DFT results

GW (G0W0@r2SCAN) gives Sr2Cr3O8 in P-1, No. 2 a calculated smallest direct band-gap energy Eg,dir of 1.07 eV, a calculated band gap with SOC of 1.05 eV, a separation of the spin-resolved valence band edges Ev↑ and Ev↓ of 1.88 eV, an absolute energy difference between the majority- and minority-spin CBMs of 1.50 eV, a quasi-particle pole strength at the valence band top of 0.64 and a quasiparticle weight at the conduction band minimum of 0.65.

HSE06 hybrid DFT gives Rb2FeSbF6 in I4/mmm, No. 139 a maximum absolute local magnetic moment on Fe (atomic-sphere integration) of 3.39 μ_B and a maximum absolute local magnetic moment on Sb (atomic-sphere integration) of 0.16 μ_B.

r2SCAN meta-GGA gives YPtAg in P-1, No. 2 an imaginary part of the interband dielectric function at 3 eV of 13 and an imaginary part of the interband dielectric function at 5 eV of 7.6.

r2SCAN meta-GGA gives Ti2Ru3Sn in P4/mmm, No. 123 a mean Bader effective charge QB of Ti of 1.48 e, a mean Bader effective charge QB of Ru of -1.17 e and a mean Bader effective charge QB of Sn of 0.55 e.

r2SCAN meta-GGA predicts that Ni9GaSi2 in P4/mmm, No. 123 has an average Bader volume per Ni atom of 10.6 Å3, an average Bader volume per Ga atom of 10.8 Å3 and an average Bader volume per Si atom of 10.7 Å3.

r2SCAN shifted to the HSE06 gap gives Ag8TiS6 in Pmn21, No. 31 a calculated offset of the absorption onset above the band gap of 0.07 eV, a direct absorption onset at α = 10 μm⁻¹ of 2.30 eV, a direct absorption coefficient at 589 nm of 4.1 per μm and a photovoltaic efficiency limit of a 0.5 μm film from direct optical transitions of 26.2 %.

r2SCAN+rVV10 predicts that CsUTe2 in P63/mmc, No. 194 has a distance between the nearest uranium and tellurium atoms of 3.20 Å and a distance between the nearest cesium and tellurium atoms of 3.79 Å.

r2SCAN+rVV10 predicts that ordered K0.4Li0.6I in C2/m, No. 12 has an E_form of -1.49 eV per atom.